DFT results

Formula  Symmetry  Functional  Remark  E_form [eV per atom]
InBi3SeTe5  #8  PET-OMAD-S (machine-learned potential)  -  -0.3
ScB2N3  #193  rev-vdW-DF2  -  -1.0
AgCdN  P-6m2  SevenNet-l3i5 (machine-learned potential)  -  0.6
MoZrS4  #187  DFT-LDA  -  -1.2
AlY3N4  #166  PBE+SOC  doubtful: it includes the strain energy of another functional's geometry  -1.4
Mg2Zn3O5  R3m  SevenNet-0 (machine-learned potential)  -  -1.9
PtNi2Pd2Si3  #6  DFT (PBEsol)  -  -0.4
ordered In0.5Ga0.25Al0.25Sb  #8  DFT (PBE)  -  -0.1
ordered PbHf0.5Ti0.5O3  #123  DFT-LDA  -  -2.8
ordered TaVGe0.5Si3.5  #44  r²SCAN+rVV10  doubtful: it includes the strain energy of another functional's geometry  -0.3
ordered RuGe0.75Sn0.25  #146  AM05  doubtful: it includes the strain energy of another functional's geometry  -0.2
HfNa3F8  #63  SevenNet-l3i5+D3(BJ) (machine-learned potential)  -  -3.1